Relaxed structures from a DFT study of S substituting for Cu at the Σ5 (210)[001] symmetric tilt grain boundary in fcc Cu; one S atom per 0.14 nm² of boundary, pulled along its normal at 0 K with the lateral lattice held, 30-site bicrystal 3.6 Å across at its narrowest with boundaries 12 Å apart

They can include metastable forms, forms that only their symmetry keeps from distorting, and reference structures, such as a clean host or a free molecule. Many lattices were held, and may come from another functional. Learned potentials proposed many of the starting structures, and made any amorphous part.

A periodic cell (28 Cu and 2 S atoms), relaxed in r2SCAN with the lattice held, which leaves a compressive stress of 2.9 GPa along z:
30
Lattice="3.5828 0 0 -1.7914 4.0057 0 0 0 24.735" pbc="T T T"
Cu -0.91 3.855 0.221
Cu 0.88 2.193 1.075
Cu 2.672 0.626 1.811
Cu -0.911 3.043 2.609
Cu 0.88 1.416 3.385
Cu 0.881 3.81 4.199
Cu -0.91 2.2 4.967
Cu 0.883 0.587 5.755
Cu 0.883 2.971 6.551
Cu 2.675 1.362 7.338
Cu -0.908 3.76 8.12
Cu 0.882 2.204 8.917
Cu 2.677 0.603 9.697
Cu -0.912 2.98 10.553
S 0.908 1.146 11.288
Cu 2.698 0.153 12.59
Cu 0.908 1.815 13.443
Cu -0.884 3.381 14.18
Cu 2.7 0.965 14.978
Cu 0.909 2.592 15.754
Cu 0.907 0.198 16.569
Cu 2.698 1.808 17.337
Cu 0.906 3.421 18.125
Cu 0.906 1.036 18.921
Cu -0.886 2.645 19.707
Cu 2.697 0.246 20.49
Cu 0.906 1.802 21.286
Cu -0.888 3.403 22.066
Cu 2.7 1.026 22.924
S 0.88 2.857 23.655

A periodic cell (28 Cu and 2 S atoms), relaxed in r2SCAN with the lattice held, which leaves a compressive stress of 3.0 GPa along z:
30
Lattice="3.5828 0 0 -1.7914 4.0057 0 0 0 25.4771" pbc="T T T"
Cu 1.842 3.723 0.381
Cu 0.049 2.052 1.21
Cu 1.841 0.494 1.972
Cu 1.841 2.899 2.761
Cu 0.05 1.273 3.527
Cu 0.051 3.667 4.345
Cu 1.843 2.059 5.113
Cu 0.052 0.444 5.899
Cu 0.051 2.834 6.689
Cu 1.844 1.234 7.469
Cu 1.842 3.624 8.271
Cu 0.051 2.042 9.067
Cu 1.843 0.43 9.777
Cu 1.844 2.869 10.688
S 1.741 0.944 11.916
Cu -0.053 0.277 13.12
Cu 1.738 1.947 13.949
Cu -0.053 3.505 14.711
Cu -0.054 1.1 15.5
Cu 1.738 2.726 16.266
Cu 1.735 0.332 17.084
Cu -0.056 1.941 17.852
Cu 1.734 3.556 18.638
Cu 1.735 1.166 19.428
Cu -0.058 2.766 20.207
Cu -0.056 0.376 21.01
Cu 1.735 1.959 21.806
Cu -0.058 3.571 22.516
Cu -0.056 1.13 23.426
S 0.048 3.054 24.654

A periodic cell (28 Cu and 2 S atoms), relaxed in r2SCAN with the lattice held, which leaves a tensile stress of 2.6 GPa along z:
30
Lattice="3.5828 0 0 -1.7914 4.0057 0 0 0 26.2191" pbc="T T T"
Cu 1.809 3.658 0.407
Cu 0.017 2.021 1.266
Cu 1.808 0.461 2.049
Cu 1.808 2.882 2.85
Cu 0.017 1.269 3.638
Cu 0.018 3.676 4.478
Cu 1.809 2.08 5.264
Cu 0.018 0.478 6.073
Cu 0.018 2.881 6.877
Cu 1.81 1.292 7.686
Cu 1.81 3.701 8.507
Cu 0.018 2.125 9.298
Cu 1.809 0.513 10.068
Cu 1.811 2.925 10.949
S 1.773 1.035 12.262
Cu -0.02 0.356 13.515
Cu 1.772 1.993 14.374
Cu -0.019 3.553 15.156
Cu -0.019 1.132 15.958
Cu 1.772 2.745 16.746
Cu 1.771 0.338 17.585
Cu -0.021 1.934 18.372
Cu 1.771 3.535 19.18
Cu 1.771 1.132 19.984
Cu -0.021 2.721 20.794
Cu -0.021 0.311 21.615
Cu 1.771 1.887 22.406
Cu -0.02 3.499 23.176
Cu -0.022 1.086 24.057
S 0.015 2.977 25.371

A periodic cell (28 Cu and 2 S atoms), relaxed in r2SCAN with the lattice held, which leaves a tensile stress of 7.3 GPa along z:
30
Lattice="3.5828 0 0 -1.7914 4.0057 0 0 0 26.9612" pbc="T T T"
Cu 1.801 3.58 0.435
Cu 0.01 1.976 1.321
Cu 1.8 0.41 2.126
Cu 1.801 2.841 2.938
Cu 0.01 1.239 3.749
Cu 0.011 3.654 4.609
Cu 1.803 2.066 5.411
Cu 0.011 0.474 6.244
Cu 0.012 2.886 7.062
Cu 1.803 1.304 7.896
Cu 1.803 3.728 8.74
Cu 0.012 2.155 9.526
Cu 1.802 0.541 10.355
Cu 1.804 2.933 11.204
S 1.787 1.1 12.612
Cu -0.007 0.437 13.915
Cu 1.785 2.041 14.802
Cu -0.006 3.606 15.607
Cu -0.006 1.176 16.419
Cu 1.785 2.778 17.23
Cu 1.784 0.363 18.09
Cu -0.008 1.952 18.892
Cu 1.783 3.544 19.725
Cu 1.783 1.131 20.543
Cu -0.009 2.713 21.377
Cu -0.009 0.289 22.221
Cu 1.783 1.863 23.007
Cu -0.008 3.477 23.835
Cu -0.009 1.085 24.685
S 0.008 2.918 26.093

A periodic cell (28 Cu and 2 S atoms), relaxed in r2SCAN with the lattice held, which leaves a tensile stress of 10.8 GPa along z:
30
Lattice="3.5828 0 0 -1.7914 4.0057 0 0 0 27.7032" pbc="T T T"
Cu 1.802 3.475 0.464
Cu 0.01 1.904 1.385
Cu 1.801 0.331 2.205
Cu 1.801 2.767 3.027
Cu 0.01 1.172 3.862
Cu 0.011 3.595 4.74
Cu 1.803 2.013 5.556
Cu 0.012 0.428 6.415
Cu 0.012 2.846 7.246
Cu 1.804 1.27 8.099
Cu 1.804 3.704 8.97
Cu 0.012 2.13 9.752
Cu 1.802 0.512 10.634
Cu 1.803 2.888 11.449
S 1.791 1.147 12.97
Cu -0.003 0.54 14.316
Cu 1.789 2.111 15.236
Cu -0.001 3.683 16.057
Cu -0.002 1.247 16.879
Cu 1.789 2.842 17.714
Cu 1.788 0.419 18.593
Cu -0.004 2 19.408
Cu 1.786 3.585 20.267
Cu 1.786 1.166 21.099
Cu -0.006 2.742 21.952
Cu -0.006 0.307 22.822
Cu 1.786 1.882 23.605
Cu -0.005 3.5 24.487
Cu -0.006 1.125 25.301
S 0.01 2.867 26.822

A periodic cell (28 Cu and 2 S atoms), relaxed in r2SCAN with the lattice held, which leaves a tensile stress of 10.7 GPa along z:
30
Lattice="3.5828 0 0 -1.7914 4.0057 0 0 0 29.1874" pbc="T T T"
Cu 1.793 2.694 0.723
Cu 0.003 1.075 1.655
Cu 0.001 3.505 2.492
Cu 1.792 1.93 3.31
Cu 0.002 0.337 4.14
Cu 0.003 2.756 5.021
Cu 1.795 1.17 5.839
Cu 1.795 3.593 6.703
Cu 0.003 2.009 7.541
Cu 1.794 0.433 8.37
Cu 1.796 2.839 9.264
Cu 0.005 1.277 10.108
Cu 0.004 3.69 10.819
Cu 1.795 2.109 11.813
S 1.795 2.002 14.116
Cu 0.003 1.308 15.317
Cu 1.793 2.927 16.249
Cu 1.795 0.497 17.085
Cu 0.005 2.072 17.903
Cu 1.794 3.665 18.734
Cu 1.794 1.247 19.615
Cu 0.001 2.833 20.433
Cu 0.002 0.41 21.296
Cu 1.794 1.994 22.134
Cu 0.003 3.57 22.964
Cu 0 1.165 23.857
Cu 1.792 2.727 24.701
Cu 1.793 0.313 25.412
Cu 0.001 1.895 26.406
S 0.001 2 28.71

A periodic cell (28 Cu and 2 S atoms), relaxed in r2SCAN with the lattice held, which leaves a tensile stress of 13.4 GPa along z:
30
Lattice="3.5828 0 0 -1.7914 4.0057 0 0 0 29.9294" pbc="T T T"
Cu 1.791 2.65 0.753
Cu 0.002 1.052 1.722
Cu -0.001 3.475 2.581
Cu 1.791 1.903 3.406
Cu 0.002 0.316 4.253
Cu 0.002 2.738 5.155
Cu 1.796 1.154 5.985
Cu 1.795 3.581 6.866
Cu 0.004 1.999 7.722
Cu 1.795 0.425 8.564
Cu 1.798 2.833 9.477
Cu 0.007 1.279 10.344
Cu 0.006 3.689 11.044
Cu 1.798 2.114 12.117
S 1.798 2.061 14.511
Cu 0.006 1.352 15.721
Cu 1.795 2.952 16.688
Cu 1.798 0.529 17.547
Cu 0.006 2.101 18.372
Cu 1.796 3.688 19.218
Cu 1.795 1.266 20.12
Cu 0.002 2.85 20.95
Cu 0.003 0.423 21.832
Cu 1.794 2.004 22.685
Cu 0.003 3.578 23.529
Cu 0 1.17 24.441
Cu 1.791 2.723 25.307
Cu 1.792 0.313 26.008
Cu -0.001 1.886 27.08
S -0.001 1.939 29.473

A periodic cell (28 Cu and 2 S atoms), relaxed in r2SCAN with the lattice held, which leaves a tensile stress of 12.1 GPa along z:
30
Lattice="3.5828 0 0 -1.7914 4.0057 0 0 0 28.0743" pbc="T T T"
Cu 1.801 3.414 0.486
Cu 0.009 1.857 1.426
Cu 1.799 0.278 2.253
Cu 1.799 2.715 3.079
Cu 0.008 1.121 3.925
Cu 0.009 3.546 4.811
Cu 1.8 1.965 5.632
Cu 0.009 0.381 6.503
Cu 0.01 2.801 7.34
Cu 1.801 1.226 8.198
Cu 1.802 3.662 9.083
Cu 0.01 2.085 9.864
Cu 1.8 0.465 10.765
Cu 1.802 2.832 11.566
S 1.79 1.177 13.17
Cu -0.002 0.603 14.522
Cu 1.79 2.161 15.462
Cu 0 3.739 16.289
Cu 0.001 1.303 17.115
Cu 1.791 2.896 17.96
Cu 1.79 0.473 18.846
Cu -0.001 2.054 19.667
Cu 1.79 3.638 20.538
Cu 1.79 1.218 21.376
Cu -0.001 2.793 22.234
Cu -0.002 0.357 23.119
Cu 1.79 1.935 23.899
Cu 0 3.555 24.801
Cu 0 1.188 25.601
S 0.008 2.841 27.208

A periodic cell (28 Cu and 2 S atoms), relaxed in r2SCAN with the lattice held, which leaves a tensile stress of 14.3 GPa along z:
30
Lattice="3.5828 0 0 -1.7914 4.0057 0 0 0 30.3005" pbc="T T T"
Cu 1.795 2.646 0.779
Cu 0.007 1.054 1.767
Cu 0.004 3.476 2.637
Cu 1.795 1.904 3.463
Cu 0.007 0.32 4.316
Cu 0.008 2.742 5.225
Cu 1.801 1.159 6.062
Cu 1.8 3.586 6.95
Cu 0.009 2.004 7.813
Cu 1.8 0.43 8.662
Cu 1.805 2.838 9.576
Cu 0.014 1.284 10.457
Cu 0.013 3.689 11.154
Cu 1.804 2.114 12.257
S 1.8 2.084 14.723
Cu 0.007 1.361 15.929
Cu 1.798 2.953 16.915
Cu 1.801 0.531 17.785
Cu 0.01 2.101 18.611
Cu 1.799 3.686 19.464
Cu 1.8 1.263 20.374
Cu 0.008 2.846 21.21
Cu 0.008 0.417 22.097
Cu 1.8 1.999 22.963
Cu 0.009 3.573 23.81
Cu 0.006 1.164 24.726
Cu 1.798 2.717 25.605
Cu 1.798 0.311 26.302
Cu 0.005 1.884 27.406
S 0.003 1.923 29.874

A periodic cell (28 Cu and 2 S atoms), relaxed in PBEsol with the lattice held, which leaves a compressive stress of 1.0 GPa along z:
30
Lattice="3.5692 0 0 -1.7846 3.9905 0 0 0 24.6412" pbc="T T T"
Cu 0.887 0.39 0.233
Cu 0.887 2.833 0.975
Cu 2.672 1.221 1.77
Cu -0.897 3.612 2.563
Cu 0.888 2.018 3.347
Cu 2.673 0.423 4.158
Cu -0.896 2.813 4.937
Cu 0.888 1.207 5.727
Cu 0.889 3.592 6.528
Cu 2.674 1.989 7.31
Cu 0.889 0.398 8.119
Cu 0.889 2.842 8.889
Cu 2.674 1.212 9.703
Cu -0.894 3.586 10.656
S 0.891 1.871 11.115
Cu 0.892 3.599 12.552
Cu 0.891 1.153 13.297
Cu -0.893 2.766 14.09
Cu 2.675 0.375 14.883
Cu 0.89 1.968 15.668
Cu -0.895 3.564 16.479
Cu 2.675 1.173 17.258
Cu 0.89 2.78 18.048
Cu 0.889 0.394 18.849
Cu 2.674 1.997 19.631
Cu 0.889 3.588 20.44
Cu 0.889 1.144 21.21
Cu -0.896 2.774 22.023
Cu 2.672 0.399 22.978
S 0.887 2.115 23.436

A periodic cell (28 Cu and 2 S atoms), relaxed in PBEsol with the lattice held, which leaves a tensile stress of 4.2 GPa along z:
30
Lattice="3.5692 0 0 -1.7846 3.9905 0 0 0 25.3805" pbc="T T T"
Cu 0.879 0.402 0.286
Cu 0.879 2.826 1.015
Cu 2.664 1.214 1.863
Cu -0.905 3.612 2.648
Cu 0.88 2.031 3.459
Cu 2.666 0.444 4.293
Cu -0.903 2.846 5.086
Cu 0.881 1.251 5.896
Cu 0.882 3.646 6.718
Cu -0.902 2.053 7.516
Cu 0.882 0.47 8.346
Cu 0.881 2.921 9.133
Cu 2.668 1.305 9.952
Cu -0.901 3.654 10.961
S 0.888 1.926 11.447
Cu 0.883 3.588 12.976
Cu 0.883 1.164 13.706
Cu -0.902 2.775 14.553
Cu 2.667 0.377 15.339
Cu 0.882 1.959 16.149
Cu -0.903 3.545 16.984
Cu 2.665 1.143 17.776
Cu 0.881 2.739 18.587
Cu 0.88 0.343 19.409
Cu 2.664 1.936 20.207
Cu 0.88 3.519 21.038
Cu 0.881 1.068 21.824
Cu -0.906 2.684 22.643
Cu 2.663 0.334 23.651
S 0.875 2.064 24.138

A periodic cell (28 Cu and 2 S atoms), relaxed in PBEsol with the lattice held, which leaves a tensile stress of 8.1 GPa along z:
30
Lattice="3.5692 0 0 -1.7846 3.9905 0 0 0 26.1197" pbc="T T T"
Cu 0.879 0.455 0.356
Cu 0.879 2.861 1.083
Cu 2.663 1.253 1.963
Cu -0.905 3.654 2.746
Cu 0.88 2.079 3.585
Cu 2.666 0.5 4.433
Cu -0.903 2.911 5.239
Cu 0.881 1.321 6.068
Cu 0.881 3.724 6.907
Cu -0.902 2.138 7.72
Cu 0.882 0.56 8.566
Cu 0.88 3.014 9.367
Cu 2.667 1.404 10.193
Cu -0.9 3.727 11.264
S 0.888 1.997 11.749
Cu 0.882 3.533 13.416
Cu 0.883 1.126 14.142
Cu -0.901 2.735 15.022
Cu 2.667 0.335 15.805
Cu 0.882 1.908 16.643
Cu -0.904 3.488 17.491
Cu 2.665 1.078 18.298
Cu 0.881 2.666 19.127
Cu 0.88 0.263 19.966
Cu 2.664 1.85 20.779
Cu 0.879 3.428 21.626
Cu 0.88 0.974 22.425
Cu -0.907 2.582 23.252
Cu 2.661 0.259 24.323
S 0.873 1.99 24.808

A periodic cell (28 Cu and 2 S atoms), relaxed in PBEsol with the lattice held, which leaves a tensile stress of 8.1 GPa along z:
30
Lattice="3.5692 0 0 -1.7846 3.9905 0 0 0 27.5982" pbc="T T T"
Cu 0.874 1.196 0.626
Cu 0.873 3.614 1.517
Cu 2.657 2.037 2.255
Cu 0.873 0.464 3.078
Cu 0.874 2.862 3.942
Cu 2.658 1.284 4.763
Cu -0.911 3.699 5.577
Cu 0.873 2.114 6.408
Cu 2.659 0.531 7.245
Cu -0.91 2.933 8.066
Cu 0.875 1.36 8.902
Cu 0.874 3.798 9.691
Cu -0.91 2.202 10.566
Cu 0.875 0.542 11.464
S 0.882 2.787 12.147
Cu 0.891 2.792 14.424
Cu 0.891 0.374 15.315
Cu 2.676 1.95 16.052
Cu 0.891 3.523 16.876
Cu 0.89 1.125 17.739
Cu -0.894 2.702 18.561
Cu 2.675 0.286 19.375
Cu 0.89 1.871 20.207
Cu -0.895 3.454 21.043
Cu 2.674 1.052 21.863
Cu 0.889 2.625 22.701
Cu 0.89 0.187 23.489
Cu 2.674 1.782 24.364
Cu 0.888 3.442 25.263
S 0.882 1.196 25.944

A periodic cell (28 Cu and 2 S atoms), relaxed in PBEsol with the lattice held, which leaves a tensile stress of 11.0 GPa along z:
30
Lattice="3.5692 0 0 -1.7846 3.9905 0 0 0 28.3374" pbc="T T T"
Cu 0.87 1.2 0.644
Cu 0.871 3.621 1.615
Cu 2.655 2.039 2.338
Cu 0.871 0.475 3.177
Cu 0.872 2.873 4.065
Cu 2.657 1.296 4.896
Cu -0.912 3.714 5.727
Cu 0.872 2.132 6.577
Cu 2.658 0.552 7.422
Cu -0.91 2.955 8.264
Cu 0.875 1.384 9.119
Cu 0.874 3.819 9.904
Cu -0.91 2.227 10.816
Cu 0.876 0.559 11.711
S 0.886 2.789 12.46
Cu 0.894 2.778 14.812
Cu 0.895 0.356 15.785
Cu 2.68 1.94 16.506
Cu 0.895 3.503 17.347
Cu 0.894 1.104 18.235
Cu -0.891 2.681 19.063
Cu 2.679 0.262 19.897
Cu 0.894 1.844 20.745
Cu -0.891 3.423 21.591
Cu 2.678 1.021 22.433
Cu 0.893 2.591 23.288
Cu 0.894 0.156 24.073
Cu 2.678 1.746 24.985
Cu 0.894 3.415 25.882
S 0.877 1.186 26.63

A periodic cell (28 Cu and 2 S atoms), relaxed in PBEsol with the lattice held, which leaves a tensile stress of 13.1 GPa along z:
30
Lattice="3.5692 0 0 -1.7846 3.9905 0 0 0 29.0767" pbc="T T T"
Cu 0.87 1.196 0.709
Cu 0.87 3.62 1.733
Cu 2.654 2.031 2.445
Cu 0.869 0.471 3.306
Cu 0.871 2.87 4.209
Cu 2.656 1.294 5.046
Cu -0.914 3.713 5.895
Cu 0.871 2.133 6.755
Cu 2.656 0.554 7.612
Cu -0.912 2.956 8.468
Cu 0.874 1.388 9.338
Cu 0.873 3.819 10.124
Cu -0.912 2.23 11.065
Cu 0.874 0.559 11.963
S 0.886 2.787 12.74
Cu 0.891 2.773 15.232
Cu 0.891 0.349 16.259
Cu 2.676 1.939 16.972
Cu 0.891 3.498 17.832
Cu 0.889 1.1 18.735
Cu -0.895 2.676 19.573
Cu 2.674 0.257 20.421
Cu 0.89 1.838 21.281
Cu -0.895 3.417 22.139
Cu 2.673 1.014 22.994
Cu 0.888 2.583 23.864
Cu 0.889 0.153 24.652
Cu 2.673 1.741 25.59
Cu 0.888 3.412 26.49
S 0.875 1.181 27.262

A periodic cell (28 Cu and 2 S atoms), relaxed in PBEsol with the lattice held, which leaves a tensile stress of 7.5 GPa along z:
30
Lattice="3.5692 0 0 -1.7846 3.9905 0 0 0 26.4893" pbc="T T T"
Cu 0.88 0.639 0.444
Cu 0.88 3.056 1.221
Cu 2.664 1.46 2.043
Cu -0.905 3.859 2.835
Cu 0.88 2.276 3.682
Cu 2.665 0.697 4.518
Cu -0.904 3.111 5.322
Cu 0.881 1.522 6.146
Cu 0.882 3.927 6.993
Cu -0.902 2.342 7.792
Cu 0.882 0.765 8.633
Cu 0.881 3.222 9.45
Cu 2.667 1.61 10.25
Cu -0.895 3.931 11.388
S 0.887 2.226 11.75
Cu 0.89 3.346 13.691
Cu 0.89 0.93 14.47
Cu -0.894 2.527 15.291
Cu 2.675 0.128 16.083
Cu 0.89 1.712 16.93
Cu -0.895 3.292 17.765
Cu 2.674 0.878 18.569
Cu 0.89 2.467 19.394
Cu 0.889 0.064 20.241
Cu 2.674 1.649 21.039
Cu 0.889 3.227 21.88
Cu 0.891 0.771 22.697
Cu -0.895 2.382 23.498
Cu 2.671 0.063 24.637
S 0.884 1.77 24.997

A periodic cell (28 Cu and 2 S atoms), relaxed in PBEsol with the lattice held, which leaves a tensile stress of 8.3 GPa along z:
30
Lattice="3.5692 0 0 -1.7846 3.9905 0 0 0 26.3045" pbc="T T T"
Cu 0.877 0.522 0.39
Cu 0.877 2.931 1.132
Cu 2.66 1.326 1.995
Cu -0.908 3.725 2.78
Cu 0.877 2.148 3.624
Cu 2.662 0.568 4.47
Cu -0.907 2.981 5.276
Cu 0.877 1.393 6.105
Cu 0.878 3.797 6.95
Cu -0.906 2.211 7.757
Cu 0.879 0.634 8.603
Cu 0.877 3.089 9.414
Cu 2.664 1.48 10.227
Cu -0.902 3.799 11.346
S 0.884 2.079 11.759
Cu 0.877 3.457 13.543
Cu 0.877 1.048 14.287
Cu -0.907 2.653 15.149
Cu 2.662 0.254 15.934
Cu 0.876 1.831 16.779
Cu -0.909 3.41 17.624
Cu 2.66 0.997 18.43
Cu 0.876 2.586 19.259
Cu 0.874 0.182 20.104
Cu 2.658 1.768 20.911
Cu 0.874 3.344 21.757
Cu 0.875 0.889 22.568
Cu -0.911 2.499 23.38
Cu 2.656 0.182 24.505
S 0.87 1.903 24.913

A periodic cell (28 Cu and 2 S atoms), relaxed in RPBE with the lattice held, which leaves a compressive stress of 1.7 GPa along z:
30
Lattice="3.6801 0 0 -1.84 4.1144 0 0 0 25.4065" pbc="T T T"
Cu -0.933 3.968 0.202
Cu 0.904 2.267 1.096
Cu 2.745 0.655 1.844
Cu -0.935 3.139 2.669
Cu 0.904 1.468 3.47
Cu 0.905 3.929 4.305
Cu -0.935 2.276 5.099
Cu 0.906 0.621 5.911
Cu 0.906 3.072 6.727
Cu 2.746 1.419 7.542
Cu -0.935 3.884 8.347
Cu 0.903 2.285 9.158
Cu 2.748 0.64 9.97
Cu -0.943 3.08 10.837
S 0.949 1.163 11.601
Cu 2.771 0.14 12.907
Cu 0.931 1.842 13.8
Cu -0.91 3.452 14.549
Cu 2.771 0.968 15.372
Cu 0.929 2.64 16.174
Cu 0.928 0.178 17.008
Cu 2.767 1.831 17.802
Cu 0.926 3.485 18.615
Cu 0.925 1.034 19.43
Cu -0.915 2.686 20.245
Cu 2.765 0.221 21.051
Cu 0.924 1.819 21.863
Cu -0.917 3.464 22.674
Cu 2.762 1.025 23.542
S 0.915 2.939 24.302

A periodic cell (28 Cu and 2 S atoms), relaxed in RPBE with the lattice held, which leaves a compressive stress of 2.0 GPa along z:
30
Lattice="3.6801 0 0 -1.84 4.1144 0 0 0 26.1687" pbc="T T T"
Cu 1.85 3.767 0.375
Cu 0.01 2.061 1.233
Cu 1.85 0.458 2.017
Cu 1.85 2.929 2.827
Cu 0.01 1.261 3.615
Cu 0.011 3.721 4.456
Cu 1.852 2.07 5.247
Cu 0.012 0.413 6.056
Cu 0.012 2.869 6.866
Cu 1.853 1.226 7.673
Cu 1.852 3.688 8.499
Cu 0.012 2.058 9.303
Cu 1.852 0.396 10.061
Cu 1.853 2.894 10.952
S 1.822 0.992 12.251
Cu -0.019 0.337 13.459
Cu 1.821 2.042 14.317
Cu -0.018 3.645 15.101
Cu -0.018 1.174 15.911
Cu 1.822 2.842 16.698
Cu 1.821 0.382 17.54
Cu -0.02 2.033 18.332
Cu 1.82 3.69 19.14
Cu 1.82 1.234 19.95
Cu -0.02 2.877 20.758
Cu -0.02 0.415 21.583
Cu 1.82 2.045 22.388
Cu -0.02 3.707 23.145
Cu -0.02 1.207 24.038
S 0.009 3.111 25.335

A periodic cell (28 Cu and 2 S atoms), relaxed in RPBE with the lattice held, which leaves a tensile stress of 2.3 GPa along z:
30
Lattice="3.6801 0 0 -1.84 4.1144 0 0 0 26.9309" pbc="T T T"
Cu 1.847 3.683 0.396
Cu 0.007 2.014 1.285
Cu 1.846 0.408 2.092
Cu 1.847 2.894 2.913
Cu 0.006 1.238 3.724
Cu 0.007 3.71 4.588
Cu 1.848 2.069 5.397
Cu 0.008 0.425 6.231
Cu 0.008 2.893 7.055
Cu 1.849 1.259 7.891
Cu 1.849 3.739 8.738
Cu 0.009 2.115 9.536
Cu 1.848 0.452 10.356
Cu 1.85 2.921 11.217
S 1.831 1.063 12.606
Cu -0.01 0.409 13.861
Cu 1.83 2.077 14.749
Cu -0.009 3.683 15.557
Cu -0.01 1.198 16.378
Cu 1.83 2.853 17.189
Cu 1.828 0.382 18.053
Cu -0.012 2.023 18.862
Cu 1.828 3.668 19.696
Cu 1.828 1.199 20.519
Cu -0.012 2.833 21.356
Cu -0.013 0.354 22.203
Cu 1.828 1.978 23.001
Cu -0.012 3.641 23.822
Cu -0.013 1.172 24.681
S 0.005 3.028 26.072

A periodic cell (28 Cu and 2 S atoms), relaxed in RPBE with the lattice held, which leaves a tensile stress of 5.8 GPa along z:
30
Lattice="3.6801 0 0 -1.84 4.1144 0 0 0 27.6931" pbc="T T T"
Cu 1.841 3.578 0.428
Cu 0 1.948 1.348
Cu 1.84 0.335 2.175
Cu 1.84 2.83 3.007
Cu 0 1.185 3.841
Cu 0.002 3.665 4.726
Cu 1.842 2.033 5.55
Cu 0.002 0.399 6.409
Cu 0.003 2.877 7.248
Cu 1.843 1.251 8.109
Cu 1.844 3.746 8.98
Cu 0.004 2.124 9.772
Cu 1.842 0.458 10.655
Cu 1.844 2.906 11.474
S 1.832 1.135 12.977
Cu -0.01 0.516 14.274
Cu 1.831 2.144 15.193
Cu -0.008 3.757 16.021
Cu -0.009 1.263 16.852
Cu 1.832 2.907 17.687
Cu 1.83 0.426 18.573
Cu -0.01 2.058 19.397
Cu 1.83 3.693 20.257
Cu 1.83 1.215 21.095
Cu -0.011 2.842 21.955
Cu -0.011 0.346 22.828
Cu 1.829 1.97 23.619
Cu -0.011 3.636 24.503
Cu -0.01 1.188 25.321
S -0.001 2.958 26.824

A periodic cell (28 Cu and 2 S atoms), relaxed in RPBE with the lattice held, which leaves a tensile stress of 5.9 GPa along z:
30
Lattice="3.6801 0 0 -1.84 4.1144 0 0 0 29.2175" pbc="T T T"
Cu 1.829 2.807 0.699
Cu -0.009 1.133 1.615
Cu -0.011 3.63 2.462
Cu 1.828 2 3.293
Cu -0.01 0.357 4.121
Cu -0.01 2.835 5.011
Cu 1.832 1.199 5.84
Cu 1.832 3.682 6.708
Cu -0.008 2.048 7.551
Cu 1.832 0.424 8.39
Cu 1.834 2.888 9.289
Cu -0.006 1.275 10.138
Cu -0.007 3.753 10.863
Cu 1.834 2.125 11.841
S 1.83 1.929 14.131
Cu -0.011 1.29 15.307
Cu 1.828 2.964 16.224
Cu 1.83 0.468 17.07
Cu -0.01 2.098 17.901
Cu 1.829 3.741 18.73
Cu 1.828 1.264 19.619
Cu -0.013 2.899 20.448
Cu -0.013 0.417 21.316
Cu 1.827 2.051 22.159
Cu -0.014 3.676 22.998
Cu -0.016 1.212 23.897
Cu 1.824 2.825 24.746
Cu 1.825 0.347 25.471
Cu -0.015 1.974 26.449
S -0.012 2.169 28.74

A periodic cell (28 Cu and 2 S atoms), relaxed in RPBE with the lattice held, which leaves a tensile stress of 8.4 GPa along z:
30
Lattice="3.6801 0 0 -1.84 4.1144 0 0 0 29.9797" pbc="T T T"
Cu 1.833 2.755 0.724
Cu -0.004 1.103 1.681
Cu -0.007 3.592 2.552
Cu 1.833 1.969 3.387
Cu -0.006 0.332 4.235
Cu -0.005 2.814 5.146
Cu 1.836 1.181 5.989
Cu 1.836 3.668 6.876
Cu -0.004 2.037 7.737
Cu 1.836 0.415 8.591
Cu 1.839 2.881 9.514
Cu -0.001 1.277 10.382
Cu -0.001 3.751 11.097
Cu 1.84 2.13 12.16
S 1.842 2.016 14.524
Cu 0.001 1.357 15.713
Cu 1.839 3.009 16.669
Cu 1.841 0.518 17.541
Cu 0.001 2.141 18.376
Cu 1.84 3.778 19.225
Cu 1.838 1.297 20.136
Cu -0.003 2.93 20.978
Cu -0.003 0.443 21.865
Cu 1.837 2.074 22.727
Cu -0.003 3.697 23.58
Cu -0.006 1.231 24.504
Cu 1.833 2.833 25.373
Cu 1.835 0.36 26.085
Cu -0.006 1.981 27.15
S -0.007 2.096 29.515

A periodic cell (28 Cu and 2 S atoms), relaxed in RPBE with the lattice held, which leaves a tensile stress of 10.3 GPa along z:
30
Lattice="3.6801 0 0 -1.84 4.1144 0 0 0 30.7419" pbc="T T T"
Cu 1.83 2.718 0.751
Cu -0.009 1.087 1.75
Cu -0.011 3.572 2.645
Cu 1.829 1.952 3.485
Cu -0.009 0.321 4.349
Cu -0.008 2.804 5.28
Cu 1.833 1.173 6.134
Cu 1.833 3.663 7.036
Cu -0.007 2.034 7.918
Cu 1.833 0.413 8.783
Cu 1.836 2.883 9.721
Cu -0.003 1.285 10.615
Cu -0.004 3.753 11.32
Cu 1.837 2.136 12.457
S 1.833 2.077 14.936
Cu -0.008 1.396 16.122
Cu 1.83 3.028 17.122
Cu 1.833 0.543 18.017
Cu -0.006 2.163 18.857
Cu 1.832 3.793 19.721
Cu 1.831 1.31 20.651
Cu -0.01 2.941 21.507
Cu -0.01 0.45 22.408
Cu 1.83 2.078 23.289
Cu -0.01 3.7 24.155
Cu -0.013 1.23 25.092
Cu 1.827 2.827 25.987
Cu 1.828 0.359 26.692
Cu -0.013 1.975 27.831
S -0.011 2.036 30.306

A periodic cell (28 Cu and 2 S atoms), relaxed in RPBE with the lattice held, which leaves a tensile stress of 7.1 GPa along z:
30
Lattice="3.6801 0 0 -1.84 4.1144 0 0 0 28.0742" pbc="T T T"
Cu 1.847 3.527 0.445
Cu 0.006 1.915 1.381
Cu 1.845 0.297 2.217
Cu 1.845 2.793 3.054
Cu 0.006 1.152 3.899
Cu 0.007 3.635 4.794
Cu 1.847 2.005 5.624
Cu 0.008 0.374 6.496
Cu 0.008 2.853 7.342
Cu 1.848 1.229 8.209
Cu 1.849 3.728 9.096
Cu 0.008 2.104 9.886
Cu 1.848 0.436 10.794
Cu 1.848 2.874 11.598
S 1.836 1.163 13.168
Cu -0.006 0.572 14.482
Cu 1.834 2.184 15.417
Cu -0.005 3.801 16.254
Cu -0.005 1.305 17.09
Cu 1.835 2.947 17.935
Cu 1.833 0.463 18.831
Cu -0.007 2.092 19.66
Cu 1.833 3.724 20.534
Cu 1.832 1.244 21.378
Cu -0.008 2.868 22.246
Cu -0.009 0.37 23.134
Cu 1.832 1.993 23.923
Cu -0.007 3.661 24.831
Cu -0.008 1.223 25.635
S 0.004 2.934 27.206
